formula	space group	method	remark	result
BaCdAl	I4/mmm	GGA-PBEsol	-	lowest zone-center optical phonon frequency (negative if imaginary) 69.33 cm^-1
tetragonal K4Li4SeSTe2	No. 107	GGA-PBEsol	-	polycrystalline shear wave velocity 2.235 km/s; Debye temperature from elastic constants 250.0 K
Rb<sub>2</sub>LiIrI<sub>4</sub>Br<sub>2</sub>	C2/m	LDA	doubtful: it includes the strain energy of another functional's geometry	formation energy per atom -1.25 eV atom⁻¹
K2NiF4-type barium orthostannate	-	GGA-PBEsol	-	Tr(κ<sub>L</sub>)/3 at 300 K 4.420 W/m·K; lattice contribution to the thermal conductivity normal to the c axis at 300 K 4.720 W/m·K; phonon thermal conductivity along the c-axis at 300 K 3.821 W/m·K; Tr(κ<sub>L</sub>)/3 at 300 K with zero isotopic mass variance 4.438 W/m·K